First-principles data

Within hybrid DFT (HSE06), Pt at an interstitial site in fluorite CaF2 (with the pure elements as reservoirs) (remark: a lower state may be missing; a hybrid suits this metal reservoir poorly; not checked against measurements) is found to have a formation energy (E_F = E_g/2) of 6.52 eV, an energetically most favorable charge state, Fermi level halfway between VBM and CBM of 1 e, an E_f(q = +2, E_F = E_VBM) of -2.06 eV, an E_f(q = +1, E_F = E_VBM) of 1.80 eV, an E_f(q = 0, E_F = E_VBM) of 6.56 eV and an E_f(q = -2, E_F = E_VBM) of 19.76 eV.
Cu at an interstitial site in alpha-Al2O3 (net spin 2 μB at charge +3 and 1 μB at charge +2) was studied in hybrid DFT (HSE06) (remark: such energies were too low in their lab check), where its vertical photoluminescence energy for electron capture at charge +3 equals 6.03 eV and its vertical hole photoionization energy of the defect in charge state +3 equals 2.08 eV.
Within RPBE//rev-vdW-DF2, the reaction Ta(CH3)* → Ta(CH2)* + H* on N-terminated ε-TaN(10-11) is found to have a forward activation barrier from the adsorbed reactant of 0.70 eV.
the reactant complex of the gas-phase protolysis GeH(OH)3 + H2O → Ge(OH)4 + H2 (singlet) was studied in PBE0-D3(BJ)//ωB97X-D3(BJ) (remark: not checked against measurements), where its 298 K enthalpy referenced to the isolated reactants equals -33.6 kJ mol⁻¹.
Within DFT (r2SCAN), the antipolar Pbca phase of ZrO2 with Sc and W substituted on 12.5% and 6.25% of the cation sites, respectively (stress-free, one quasi-random Zr26Sc4W2O64 cell) (remark: not checked against measurements) is found to have a pseudocubic lattice parameter, shortest axis of 5.027 angstrom, a length of the middle pseudocubic axis of 5.081 angstrom and a longest pseudocubic lattice constant of 5.249 angstrom.
Within r2SCAN with HSE06 band edges, Cu incorporated on the Si sublattice in orthorhombic Si2CN4 [Aea2, no. 41] (with the pure elements as reservoirs) (remark: not checked against measurements) is found to have a formation energy (E_F = E_g/2) of 6.02 eV and an energetically most favorable charge state, Fermi level halfway between VBM and CBM of -2 e.
Within rev-vdW-DF2, an ordered monolayer of the amine C12H27N (R-NH2 → RNH2*, R = dodecyl) on rutile TiO2, clean (110) surface (3.49 molecules per nm², 2 per cell) (remark: sensitive to the slab's thickness) is found to have a count of tail torsion angles in the gauche state of 0 per cell, an average number of bonds formed with the substrate of 1 per molecule and an average adsorbate–substrate bond length d(N–Ti) of 2.33 angstrom.
Within PBEsol ΔSCF on r2SCAN+rVV10 geometries, a W atom (in Cl3HW; bonded to H and 3 Cl, and to 2 O of the surface) of the adsorbed product of the step O-WCl4* + AlHMe2 → O-WHCl3* + AlMe2Cl (earlier: WCl5 binds at O-H and loses Cl as HCl) on SiO2(101) (α-cristobalite, single SiOH: 4.9 nm⁻²) (coverage 0.61 per nm²) (remark: not checked against measurements; the product may have lower forms; less sure, as electrons probably drifted into a level that the hole pulls down; about the mean of a spin-split line; less sure for a transition metal in a compound) is found to have a W 4f7/2 XPS peak shift in binding energy, referenced to W with 6 bonded F neighbours in WF6 vapour of -5.14 eV.
Within rev-vdW-DF2, the reaction Cu(CF2C(O)CHC(CF3)O)(cod)* → Cu(cod)* + CF2C(O)CHC(CF3)O* on Al/Cu-terminated η2-CuAl(001) (axes b < c < a) (cod: 1,5-cyclooctadiene) is found to have a Cu-O bond length in the transition state (breaking bond) of 2.77 angstrom, a transition-state imaginary-mode wavenumber with immobile slab atoms, sign dropped of 49 cm⁻¹, a net Bader charge of the adsorbate at the transition state of -1.62 e and a zero-point vibrational energy correction to the forward reaction barrier of 0.02 eV.
Within optB86b-vdW on r2SCAN geometries, vacancy-assisted Pt migration in cubic ZrC [Fm-3m, no. 225] (on C's site, paired with a vacancy of C) (remark: not checked against measurements; activation energies built on it missed their lab check) is found to have an activation energy for migration in three dimensions of 3.46 eV and a highest saddle-point energy for solute jumps, relative to the most stable solute–vacancy pair of 1.91 eV.
Within PBEsol on HSE06 geometries, C on O's site next to interstitial Li in monoclinic HfO2 [P21/c] (charge 0, spin 1/2, on the O site with 4 Hf at a mean 2.20 Å, about C1 symmetry, nucleus: O with 4 Hf at 2.16 to 2.28 Å, 2.64 Å from the atom with the most spin) (remark: the sign means little, as η is near 1) is found to have a ¹⁷O quadrupole coupling constant of 0.38 MHz.
Within r2SCAN + one-dimensional multiphonon theory with HSE06 coupling, Mn incorporated on the Si sublattice in 3C-SiC (net spin 2 μB at charge +1 and 3 μB at charge 0) (remark: the carrier changes its orbital on the way; other routes probably dominate; such values missed their lab check badly, and real capture can be far faster) is found to have a hole trapping cross-section at 300 K, direct multiphonon mechanism, trap charge 0 before capture of 2.8e-18 cm².
Ti incorporated on the La sublattice in A-type La2O3 (net spin 1 μB at charge 0 and 0 μB at charge -1, in a metastable form at charge 0) was studied in DFT (r2SCAN) (remark: the spin is unsure; such energies were too low in their lab check), where its Franck-Condon photoionization energy for electron release from charge -1 equals 1.48 eV.
gaseous FeCl2(CO)2 (name: dicarbonyldichloroiron) was studied in G0W0@ωB97X-D3(BJ)//ωB97X-D3(BJ) (remark: not checked against measurements), where its negative of the energy of occupied level 7 relative to vacuum, counted from the highest, degenerate levels grouped equals 11.3 eV, its negative of the energy of occupied level 8 relative to vacuum, counted from the highest, degenerate levels grouped equals 11.7 eV, its negative of the energy of occupied level 9 relative to vacuum, counted from the highest, degenerate levels grouped equals 11.9 eV, its negative of the energy of occupied level 10 relative to vacuum, counted from the highest, degenerate levels grouped equals 12.3 eV, its negative of the energy of occupied level 11 relative to vacuum, counted from the highest, degenerate levels grouped equals 12.5 eV and its negative of the energy of occupied level 12 relative to vacuum, counted from the highest, degenerate levels grouped equals 12.7 eV.
Within RPBE//rev-vdW-DF2, HCOOH* → HCOO* + H*, Ru(10-15), 2.4 Me-amd nm⁻² precoverage (1.69 nm² cell, Me-amd: N,N'-dimethylacetamidinate) is found to have an E_a,rev (from separately adsorbed products) of 1.29 eV.
An O atom (neighbours Ga at 1.84 Å (which has 4 O), Ga at 1.89 Å (4 O), In at 2.10 Å (6 O)) in amorphous In-Ga-O with In:Ga = 1:5 (defect-free, quenched sample 2, 1 eV broadening, energy scale calibrated to ZnO's measured peak) was studied in r2SCAN with a full core hole (remark: not checked against measurements; a learned potential made the glass), where its O K-edge XAS peak cross-section (1st of 3 peaks) equals 1.07 Mb, its O K-edge absorption cross section at the 2nd of 3 peaks equals 0.91 Mb and its oxygen K-edge X-ray absorption cross section at peak 3 of 3 equals 0.41 Mb.
An O atom (bonded to 1 In and 3 Zn; 3.57 Å from the defect) at interstitial H (charge -1; as a hydroxyl; nearest metals Zn at 2.5 Å, In at 2.6 Å, In at 2.8 Å, Zn at 2.8 Å and In at 3.5 Å) in amorphous In-Zn-O with In:Zn = 1:1 was studied in HSE06 on r2SCAN geometries (remark: such values missed their lab check; a learned potential made the glass; it may ionize in a larger cell; metals trap two of the electrons, and in HSE06 such forms are almost never as stable as charge +1; includes a lasting rearrangement of the glass), where its ¹⁷O C_Q equals -3.06 MHz.
Within rev-vdW-DF2//r2SCAN+rVV10, the reaction GeH4(g) → GeH3* + H* (dissociative adsorption; GeH3 goes to the Ga atom and H to the Sb atom) at two bonded surface atoms (bare Ga and bare Sb) on clean (110) face of GaSb (1.58 nm² cell) (remark: not checked against measurements) is found to have an adsorption energy before reaction (negative if bound) of -0.28 eV, an overall reaction energy, from the separated reactants to the product of 0.04 eV and a ΔE_rxn from the separated reactants to the product, at the most favourable site found of -0.48 eV.
Within TASK, O interstitial near the interface of SiO2 and Si0.75Ge0.25(001) strained to Si (3.7 Å into the amorphous SiO2 from interface 2, bonded to 1 O + 1 Si at charge 0, bonded to 2 Si at charge -2) (remark: one site in one model; one charge is only metastable; its depth differs with its charge; the same calculation in HSE06 missed its lab check) is found to have an ε(0/-1) − E_VBM, Si0.75Ge0.25 of -0.91 eV.
Within r2SCAN on r2SCAN+rVV10 geometries, a C atom (in C2H6Si; bonded to 3 H and Si; one of 2 alike) of the adsorbed product of the step SiMe3* → SiMe2* + Me* (earlier: SiMe3(NMe2) dissociates at its bond to NMe2) on clean Rh(111) surface (coverage 1.01 per nm²) (remark: the product may have lower forms) is found to have a ground-state partial charge on C from Bader analysis of -0.69 e, a QTAIM charge of C in the presence of the core hole, including the hole's charge of -1.37 e, a Bader electrons gained by the adsorbate upon core-hole creation (overestimates the charge transfer) of 0.80 and an initial-state C 1s CLS range over like atoms (max − min) of 0.13 eV.
Within r2SCAN ΔSCF on r2SCAN+rVV10 geometries, a Cl atom (in Cl2Ga; bonded to Ga, and to Si of the surface) of reacted GaCl3 (split into Cl2Ga (on Co and Si) and Cl (on Co and Si)) on bare CoSi2(111), ending in a Si-Co-Si trilayer (coverage 0.91 per nm²) (remark: its lab check passed, but had no case like this; other products may be lower) is found to have a Cl 2p3/2 core-level binding energy (CLBE, Fermi-level reference, aligned to one measured peak) of 198.69 eV.
Within HISS, a regular Hf atom (as a self-trapping site) near the interface of HfO2/SiO2 on Si(001) (model 2) (5.0 Å into the amorphous HfO2 from interface 2, the first interface of SiO2 with HfO2, at a site bonded to 6 O) (remark: one site in one model; shallow levels aren't counted) is found to have a thermodynamically stable charge state across the entire band gap of Si of 0.00 e.
the homogeneous gas reaction in which RuH(O)F3 and SiH4 swap ligands to yield RuH2(O)F2 and SiH3F was studied in transition-state theory with Eckart tunneling on ωB97M-V//ωB97X-D3(BJ) (remark: not checked against measurements; a species has a lower, rearranged form), where its log10 of the high-pressure-limit rate constant (cm³ molecule⁻¹ s⁻¹) at 100 °C equals -21.1, its log10 of the high-pressure-limit rate constant (cm³ molecule⁻¹ s⁻¹) at 200 °C equals -19.5, its log10 of the high-pressure-limit rate constant (cm³ molecule⁻¹ s⁻¹) at 300 °C equals -18.4 and its log10 of the high-pressure-limit rate constant (cm³ molecule⁻¹ s⁻¹) at 400 °C equals -17.6.
Within DFT (r2SCAN), Si at the coincidence interface of Ir(111) with N-terminated wurtzite AlN(000-1) (most stable site, one solute atom per 0.77 nm², matched at 4:3 surface cells, rotated by 30°, AlN strained by 1% and 1%) (remark: an idealized interface, with no sites tried inside the AlN) is found to have a distance from the Si solute to the nearest N atom of 1.83 angstrom, a distance from the Si solute to the nearest Ir atom of 2.41 angstrom, a net atomic charge of the Si solute (Bader) of 1.50 e and a Voronoi polyhedral volume of the Si solute atom of 15.1 Å³.